Computed values

## tetragonal intermetallic Sc<sub>4</sub>Zr<sub>5</sub> [I4/mmm]
DFT-r2SCAN results
CIELAB lightness: 77
color coordinate a*: 4
CIELAB b*: 0.00
C*: 4